D03 Co3Fe
functional: r²SCAN
average volume per atom: 11.2 Å3/atom

Zr4Ta2C5 (space group C2/m)
functional: GGA-PBEsol
average volume per atom: 13.1 Å3/atom

NbTi5O12 (space group C2/m, monoclinic)
functional: r²SCAN
average volume per atom: 10.7 Å3/atom

GeSeS (space group I212121, orthorhombic)
functional: r2SCAN+rVV10
average volume per atom: 25.2 Å3/atom